Simulation summary

compound, space group, case, theory, remark, result
tin, -, "(001) thin film, t ≈ 9 Å, outermost Sn atoms replaced with Si", DFT-PBEsol, -, mean NN distance 2.825 Å; thickness excluding van der Waals radii 7.442 Å; shortest interatomic distance between a substituted site and the remainder of the film 2.684 Å
hexagonal ZnAg₃ intermetallic, P6₃/mmc, "(0001) face, 11.6 Å thick film", DFT-PBEsol, doubtful, electronic density of states near the Fermi level (within about 0.2 eV) 0.363 states/eV per atom
HfZrO4, P21/m, "(010) surface, 5.4 Å film", DFT-PBE, -, conduction band minimum below the vacuum level 2.47 eV
In2Ga2AsN3, Pm, -, revPBE, doubtful: it includes the strain energy of another functional's geometry, "E_mix (ref. InGaN₂ and InGaAs₂, both Pmc21) 220.7 meV atom⁻¹"
trigonal yttrium oxyselenide, P-3m1, -, PET-OMAD-S (machine-learned potential), -, V/N 16.8 Å³/atom
hexagonal Cs₆O₂ICl, P-6m2, -, rSCAN, -, calculated electronic band gap 1.93 eV
Cd₂AsPO₆, -, 2D sheet, PET-OMat-S+D3(BJ) (machine-learned potential), -, in-plane ⟨Y_2D⟩ 49.81 N/m
IrO2, P42/mnm, "neutral O vacancy, 24-atom cell, Ir-rich", DFT (r2SCAN), -, formation energy 2.28 eV
sinoite (disilicon dinitride oxide), -, "(010) face, 5.5 Å thick film", DFT (r2SCAN), -, conduction band minimum below the vacuum level 3.50 eV
trigonal Si₃GeSn₂, P3m1, -, GFN1-xTB (tight binding), -, Hill shear modulus 25.83 GPa; Young's modulus (Voigt–Reuss–Hill average) 68.53 GPa; elastic stiffness coefficient c11 101.0 GPa; elastic stiffness coefficient c12 48.14 GPa; elastic stiffness coefficient c13 44.30 GPa; elastic stiffness coefficient c33 117.7 GPa
monoclinic Ga₄PAs₂Sb, Cm, -, DFT-PBE, -, closest atom–atom distance 2.391 Å
cubic Fe₃Ni intermetallic, Fm-3m, -, WC, doubtful: the cell and its end members may not have kept one structure, enthalpy of mixing ΔH_mix with respect to pure Im-3m iron and Im-3m nickel 4.419 meV atom⁻¹
rhombohedral CdGePAs (11-20), R3m, 6.2 Å thick film, DFT-PBE, doubtful: it includes the strain energy of another functional's geometry, surface energy 0.44 J/m²
GeSi3, Cm, -, DFT-PBEsol, -, length of lattice vector a 6.718 Å; lattice parameter b 3.879 Å; c lattice constant 6.717 Å; mass per unit volume 3.157 g/cm³; mean NN distance 2.362 Å; avg. distance from Ge to its 4 NNs 2.389 Å
tetragonal aluminum tantalate (110), I4₁md, 4.6 Å thick film, DFT (r2SCAN), -, conduction band minimum below the vacuum level 3.89 eV
orthorhombic Nb₂WMo intermetallic, Cmmm, "(010) face, 9.1 Å thick film", DFT-PBEsol, -, mean NN distance 2.708 Å; extent of the slab's atomic coordinates along the surface normal 6.856 Å; closest atom–atom distance 2.656 Å